Calculated properties

Co1 Ni4 Rh4 (100) surface in I4/mmm, d_slab = 7.6 Å | r2SCAN meta-GGA | electronic DOS in a window of about ±0.2 eV centered on the Fermi energy: 1.065 states/eV per atom | spin polarization near the Fermi level: -49.12 % | largest on-site spin moment: 2.084 Bohr magnetons
C1 Hf1 In1 Nb1 (11-20) surface in P-3m1, d_slab = 4.8 Å | r2SCAN meta-GGA | electronic DOS in a window of about ±0.2 eV centered on the Fermi energy: 0.654 states/eV per atom
As2 La2 Rh1 (10-10) surface in P63/mmc, d_slab = 11.0 Å | GGA-PBEsol | electronic DOS in a window of about ±0.2 eV centered on the Fermi energy: 0.616 states/eV per atom
Hf2 Ni1 Zr1 (110) surface in P4/mmm, d_slab = 6.7 Å | HSE12 | electronic DOS in a window of about ±0.2 eV centered on the Fermi energy: 0.691 states/eV per atom
Cr1 S6 Ta2 in C2/m | r²SCAN+D3(BJ) | electronic DOS in a window of about ±0.2 eV centered on the Fermi energy: 0.263 states/eV per atom | spin polarization near the Fermi level: -47.89 % | largest on-site spin moment: 2.649 Bohr magnetons
Al5 Ni1 Pt2 Ru2 (110) surface in P4/mmm, d_slab = 8.6 Å | optPBE-vdW | electronic DOS in a window of about ±0.2 eV centered on the Fermi energy: 0.475 states/eV per atom
Co1 Cu2 Ni3 (11-20) surface in P3m1, d_slab = 7.4 Å | BEEF-vdW | electronic DOS in a window of about ±0.2 eV centered on the Fermi energy: 1.051 states/eV per atom | spin polarization near the Fermi level: -64.94 % | largest on-site spin moment: 1.906 Bohr magnetons
Bi2Te3-type In2Te3 in R-3m, sheet, 3 layers | r2SCAN meta-GGA (remark: doubtful) | electronic DOS in a window of about ±0.2 eV centered on the Fermi energy: 0.272 states/eV per atom